| Compound | System | Theory | Remark | Core-level Co 2p3/2 binding energy (from the Fermi level, calibrated to one measured line) [eV] |
|---|---|---|---|---|
| uncovered (0001) face of cobalt | surface Co atom (bonded to 9 Co, and to Mo of the adsorbate; 0.1 Å below the adsorbate-free surface's top heavy atom) beside the adsorbed product of the step MoO2Cl2 → MoOCl2* + O*, coverage 1.19 per nm² | RPBE ΔSCF on r²SCAN+rVV10 geometries | its lab check passed, but had no case like this; its calibration, in a metal, may not carry over; the product may have lower forms; about the mean of a spin-split line | 778.63 |
| bare CoSi2(111), ending in a Si-Co-Si trilayer | surface Co atom (bonded to 7 Si, and to C of the adsorbate; 0.4 Å below the adsorbate-free surface's top heavy atom) beside intact adsorbed CF2, coverage 0.91 per nm² | PBEsol ΔSCF on r²SCAN+rVV10 geometries | its lab check passed, but had no case like this; its calibration, in a metal, may not carry over; at best metastable, as a reacted form is lower | 778.57 |